Calculated properties

When MgSn3O4 (Amm2) is calculated with DFT-LDA (remark: doubtful: it includes the strain energy of another functional's geometry), the energy of formation is -1.77 eV per atom. When L12 NbCo3 (Pm-3m) is calculated with DFT (PBEsol), the volume is 11.5 Å³ per atom. We ran DFT (PBE) on Pb3HfZrTiO9 (P3m1) (remark: doubtful: it includes the strain energy of another functional's geometry) and found that its energy of formation is -2.40 eV per atom. We ran AM05 on Y2Sc3AlN6 (Cm) (remark: doubtful: the gap is so narrow that the bands may be inverted) and found that its mean electron mass is 0.19 electron masses.